Calculated properties

formula; case; method; remark; upper-limit log10 k (k in s⁻¹) at 300 °C with 100 Pa of N2 as bath gas
the gas-phase reaction HMe-amd → CH3NC(CH3)NH + CH3; HMe-amd: N,N'-dimethylacetamidine; a collision-limit estimate on PBE0-D3(BJ) with Lindemann falloff; not checked against measurements; -11.0
gas-phase reaction Ru(acac)3 → Ru(CH3C(O)CHCO)(acac)2 + CH3; acac: acetylacetonate; a collision-limit estimate on PBE0-D3(BJ) with Lindemann falloff; not checked against measurements; -5.7
gas-phase reaction PtF3 → PtF2 + F; -; a collision-limit estimate on ωB97M(2)//PBE0-D3(BJ) with Lindemann falloff; "not checked against measurements; spin-orbit coupling is treated only roughly"; -8.0
gas-phase reaction Ru(EtCp)(dmpd) → Ru(cyclo[C(CH2)CHCHCHCH])(dmpd) + CH3; dmpd: 2,4-dimethylpentadienyl; a collision-limit estimate on ωB97M(2)//PBE0-D3(BJ) with Lindemann falloff; not checked against measurements; -12.1